Simulation summary

Q: What does r2SCAN-D4//ωB97X-D3(BJ) give for gaseous Sc(vinyl)Cl2 (name: dichloro(vinyl)scandium) (remark: not checked against measurements)?
A: The vertical ionization energy is 9.88 eV, the adiabatic ionization energy (AIE) including structural rearrangement of the cation is 8.84 eV, the electron affinity at the fixed neutral geometry is 0.89 eV, the adiabatic electron affinity (AEA) for forming the rearranged anion is 1.21 eV and the vertical detachment energy of the rearranged negative ion is 1.63 eV.

Q: What does r2SCAN-D4//ωB97X-D3(BJ) give for B(NCO)2⁻ formation through loss of neutral NCO in DEA to gaseous B(NCO)3 (remark: not checked against measurements)?
A: The thermodynamic threshold (T = 0 K) is 4.41 eV.

Task: estimate the ωB97X-D3(BJ) result for gaseous Fe(C6H6)⁻ (quartet, anion of: (benzene)iron) (remark: a ground state's spin is unsure).
Answer: q_Hirshfeld(Fe) -0.36 e, Hirshfeld charge on the benzene ligand -0.64 e, Hirshfeld spin on Fe 3.35 and Hirshfeld spin population on the benzene ligand -0.34

Task: estimate the DFT (r2SCAN) result for Cl substituting for Ir at the Σ5 (310)[001] symmetric tilt grain boundary in IrAl with the CsCl structure (substituting on the most open Ir site, one solute atom per 0.85 nm²) (remark: not checked against measurements; the solute relaxes over 1 Å off that site).
Answer: solute binding energy relative to a substitutional site in bulk IrAl, negative if bound -1.94 eV

Task: estimate the DFT (r2SCAN) result for Tl-doped Si (Fd-3m, 7.7×10²⁰ cm⁻³, 1.56 at.% substitutional Tl) (neutral dopants in a periodic supercell, undoped r2SCAN lattice parameters, without SOC) (remark: not checked against measurements).
Answer: Fermi level penetration into the valence band (rigid bands of the pure host, same hole density) 0.257 eV and density of states at E_F with the host bands unperturbed and E_F shifted to give the same hole concentration 4.7e+21 per eV per cm³

Q: What does rev-vdW-DF2//r2SCAN+rVV10 give for the reaction N-H* + HfCp(NMe2)3 → N-Hf(C5H5)(NMe2)2* + HNMe2 (HfCp(NMe2)3 = (cyclopentadienyl)tris(dimethylamido)hafnium) at a full inhibitor layer of butyltrihydroxysilane (bound by Si(nBu)(OH)3 + NH2* → SiC4H11O3* + NH3; 3.4 per nm²) on a-Si3N4 with an areal density of 4.3 per nm² for NH2 and 4.3 per nm² for NH (A = 1.16 nm² per cell) (remark: not checked against measurements; from a constrained structure, not a true saddle; its edge-sharing tetrahedra may be unusually reactive; one patch of a glass that a learned potential made; the slab has a lower form)?
A: The E_TS relative to the separated reactants is 6.57 eV, the activation energy E_a referenced to the adsorbed state is 7.19 eV and the change in transition-state energy on inhibition, inhibited minus uninhibited, most favourable site on each surface is 6.87 eV.

Q: What does rev-vdW-DF2//r2SCAN+rVV10 give for the reaction Mo(CO)6 → Mo(CO)5* + CO on amorphous SiO2 surface bearing 4.1 OH groups per nm² (A = 1.45 nm² per cell) (remark: r2SCAN+rVV10 missed its lab check on barriers; one patch of a glass that a learned potential made; the slab has a lower form)?
A: The activation energy E_a referenced to the adsorbed state is 1.16 eV and the E_TS relative to the separated reactants is 0.52 eV.

Q: What does r2SCAN ΔSCF give for an O atom (neighbours Ga at 1.86 Å (which has 4 O), Ga at 1.89 Å (4 O), Zn at 1.96 Å (4 O); 3.16 Å from the defect) at an O vacancy (charge +2; the missing O was bonded to 2 Ga and 1 Zn; nearest metals Zn at 2.7 Å, Ga at 2.7 Å, Ga at 3.1 Å, Zn at 3.7 Å and Ga at 3.8 Å) in amorphous ternary oxide containing gallium and zinc in a mole ratio of 1 to 1 (remark: not checked against measurements; a learned potential made the glass; without the cell's charged background, about 0.2 eV higher per unit of positive charge)?
A: The O 1s core-level binding energy shift relative to the O average in the defect-free film is 0.68 eV.

Task: estimate the ωB97M-V/SMD//B3LYP-D4 result for aqueous-phase Ge–H bond cleavage by H2O in a GeH(GeH3)2–H cluster representing germanium (3 additional explicit water molecules, pure water, direct pathway without an adduct) (remark: this method missed its lab check).
Answer: ΔG_RC relative to isolated reactants (T = 25 °C) 21.0 kJ/mol, Gibbs free energy of activation for Ge–O bond formation, Ge–H bond cleavage and 4 H transfers at 25 °C relative to the separated reactants 189.2 kJ/mol and G(product complex) − G(separated reactants) at 25 °C 21.7 kJ/mol

Q: What does rev-vdW-DF2 give for an ordered monolayer of the phosphonic acid C10H6F17O3P (R-PO(OH)2 → RPO3* + H2, R = 1H,1H,2H,2H-perfluorodecyl) on bare Cu(100) (2.25 molecules per nm², 1 per cell) (remark: this kind of calculation missed its lab check; such tilts were far too large)?
A: The off-normal tilt of the molecular chains is 56 deg.

Q: What does LAK on r2SCAN geometries give for an O atom (bonded to 1 Ga and 2 Zn; 3.01 Å from the defect) at interstitial H (charge -1; as a hydroxyl; nearest metals Zn at 2.5 Å, Ga at 2.7 Å, Ga at 2.8 Å, Zn at 2.8 Å and In at 2.9 Å) in melt-quenched amorphous InGaZnO4 (quench rate 3 K/ps) (remark: such values missed their lab check; a learned potential made the glass; metals trap two of the electrons, and in HSE06 such forms are almost never as stable as charge +1)?
A: The C_Q(¹⁷O) is 5.08 MHz.

Q: What does PBE0-D3(BJ)/SMD//B3LYP-D4 give for the aqueous oxidation of the Si-Si bond of SiF-Si under the dimer of a nine-atom cage cut from Si(100) and capped with H (a cluster model of silicon) by peracetic acid (stepwise oxidative pathway, 1 M etchant, 3 added explicit waters) (remark: this method missed its lab check; the change with temperature is unreliable)?
A: The base-10 logarithm of the per-bond Eyring rate in s⁻¹ at 80 °C and an etchant concentration of 1 mol L⁻¹ is 1.3.